Simulation summary

We ran ωB97M-V/SMD//B3LYP-D4 with no outer waters on the [Ta(SO4)(OH)3(H2O)2] species in an aqueous medium (distorted octahedral, singlet, ligand bound by 1 sulfuryl O; ligand, in any protonation state: sulfate) and found that its Wiberg bond order from Ta to the ligand's sulfuryl O is 0.67, its smallest Ta–O(hydroxide) Wiberg bond index (WBI) is 1.00, its highest WBI among the Ta–OH bonds is 1.03, its lowest Ta–OH2 Wiberg bond index is 0.33 and its maximum tantalum–water bond order (Wiberg) is 0.37.